{"compound": "amorphous Si2N2O with 1.7 NH2, 3.4 OH and 3.4 NH per nm²", "system": "reacted CF2 (inserted into a surface Si-N bond), coverage 0.85 per nm²", "method": "r2SCAN on r2SCAN+rVV10 geometries", "remark": "one small patch, and a learned potential made the glass; the surface is metastable, as it has a lower form; other products may be lower", "adsorbate-induced vacuum level shift relative to the adsorbate-free surface [eV]": 0.22}
{"compound": "clean β-Si3N4(0001) surface", "system": "intact adsorbed Zr(NEtMe)4, adsorbate coverage of 0.67 per nm²", "method": "r2SCAN on r2SCAN+rVV10 geometries", "remark": "the surface is metastable, as it has a lower form; partly dissociated, with a bond stretched by over 18%", "adsorbate-induced vacuum level shift relative to the adsorbate-free surface [eV]": -1.47}
{"compound": "Si(100)-(2×1) with every dimer capped by one OH and one H, the OH groups aligned on one side of the row", "system": "intact adsorbed SiCl2, adsorbate coverage of 0.85 per nm²", "method": "r2SCAN on r2SCAN+rVV10 geometries", "remark": "the surface is metastable, as it has a lower form; at best metastable, as a reacted form is lower", "adsorbate-induced vacuum level shift relative to the adsorbate-free surface [eV]": 0.59}
{"compound": "Al2O3 (amorphous, 7.2 surface OH per nm²)", "system": "intact adsorbed Ta(NMe2)5, adsorbate coverage of 0.45 per nm²", "method": "r2SCAN on r2SCAN+rVV10 geometries", "remark": "one small patch, and a learned potential made the glass; the surface is metastable, as it has a lower form; partly dissociated, with a bond stretched by over 18%; at best metastable, as a reacted form is lower; a bond of the surface opens", "adsorbate-induced vacuum level shift relative to the adsorbate-free surface [eV]": -0.28}
{"compound": "bare anatase TiO2(101)", "system": "intact adsorbed Si2Cl6, coverage 0.86 per nm²", "method": "r2SCAN on r2SCAN+rVV10 geometries", "remark": "at best metastable, as a reacted form is lower", "adsorbate-induced vacuum level shift relative to the adsorbate-free surface [eV]": -0.29}
{"compound": "bare Cu2O(111)", "system": "reacted B2H6 (rearranged), coverage 0.81 per nm²", "method": "r2SCAN on r2SCAN+rVV10 geometries", "remark": "another termination may be more stable; the surface is metastable, as it has a lower form; includes a rearrangement of the slab; other products may be lower", "adsorbate-induced vacuum level shift relative to the adsorbate-free surface [eV]": 0.23}
{"compound": "hydroxylated α-cristobalite SiO2(101) (single silanols, 4.9 OH/nm²)", "system": "intact adsorbed (1,5-cyclooctadiene)(ethylcyclopentadienyl)iridium, adsorbate coverage of 0.61 per nm²", "method": "r2SCAN on r2SCAN+rVV10 geometries", "adsorbate-induced vacuum level shift relative to the adsorbate-free surface [eV]": -0.58}
{"compound": "bare monoclinic ZrO2(-111)", "system": "intact adsorbed Cl2, coverage 0.75 per nm²", "method": "r2SCAN on r2SCAN+rVV10 geometries", "remark": "at best metastable, as a reacted form is lower", "adsorbate-induced vacuum level shift relative to the adsorbate-free surface [eV]": 0.02}
{"compound": "fluorinated monoclinic HfO2(001), with 7.6 bridging F per nm²", "system": "intact adsorbed SiMe3Cl, coverage 0.95 per nm²", "method": "r2SCAN on r2SCAN+rVV10 geometries", "remark": "one of several forms of this termination; the surface is metastable, as it has a lower form; at best metastable, as a reacted form is lower", "adsorbate-induced vacuum level shift relative to the adsorbate-free surface [eV]": -1.07}
{"compound": "amorphous InGaZnO4 with 6.9 OH per nm²", "system": "adsorbed product of the step O-H* + O-SiCl3* → (O)2SiCl2* + HCl (earlier: SiCl4 binds at O-H and loses Cl as HCl), coverage 0.86 per nm²", "method": "r2SCAN on r2SCAN+rVV10 geometries", "remark": "one small patch, and a learned potential made the glass; the surface is metastable, as it has a lower form; the product may have lower forms", "adsorbate-induced vacuum level shift relative to the adsorbate-free surface [eV]": 0.37}
{"compound": "bare Si0.5Ge0.5(100), with buckled dimers (p(2×2))", "system": "intact adsorbed TaCl5, coverage 0.82 per nm²", "method": "r2SCAN on r2SCAN+rVV10 geometries", "remark": "one random arrangement of the alloy; partly dissociated, with a bond stretched by over 18%", "adsorbate-induced vacuum level shift relative to the adsorbate-free surface [eV]": 0.07}
{"compound": "zinc-blende ZnS(110) with as many H2S as top-layer Zn, one in three dissociated to SH and H", "system": "adsorbed product of the step S-H* + InMe3 → S-InMe2* + CH4, adsorbate coverage of 0.82 per nm²", "method": "r2SCAN on r2SCAN+rVV10 geometries", "remark": "the surface is metastable, as it has a lower form; the product may have lower forms", "adsorbate-induced vacuum level shift relative to the adsorbate-free surface [eV]": -0.16}
{"compound": "amorphous Ta2O5 with 4.7 OH per nm²", "system": "intact adsorbed EtSH, coverage 0.79 per nm²", "method": "r2SCAN on r2SCAN+rVV10 geometries", "remark": "one small patch, and a learned potential made the glass; the surface is metastable, as it has a lower form", "adsorbate-induced vacuum level shift relative to the adsorbate-free surface [eV]": -0.29}
{"compound": "(10-10) surface of GaN with one NH2 group bound to each outermost gallium atom and one hydrogen atom to each outermost nitrogen atom", "system": "adsorbed product of the step N-H* + Hf(NMe2)4 → N-Hf(NMe2)3* + HNMe2, adsorbate coverage of 1.01 per nm²", "method": "r2SCAN on r2SCAN+rVV10 geometries", "remark": "the product may have lower forms", "adsorbate-induced vacuum level shift relative to the adsorbate-free surface [eV]": 0.54}
{"compound": "bare (100)-oriented germanium surface with asymmetric dimers in a primitive (2×2) pattern", "system": "intact adsorbed benzotriazole, adsorbate coverage of 0.78 per nm²", "method": "r2SCAN on r2SCAN+rVV10 geometries", "adsorbate-induced vacuum level shift relative to the adsorbate-free surface [eV]": -1.27}